Within HSE06-D3(BJ)//r²SCAN+rVV10, the reaction O-H* + TaCl5 → O-TaCl4* + HCl (first ligand exchange) on hydroxylated h-La₂O₃(0001) with 10.0 OH/nm² (1.20 nm² supercell) (remark: r2SCAN+rVV10 missed its lab check on barriers; a higher saddle may lie on the way; the saddle covers only a later part of the step; the saddle may be that of another motion) is found to have a transition-state energy (relative to the separated reactants) of -2.91 eV.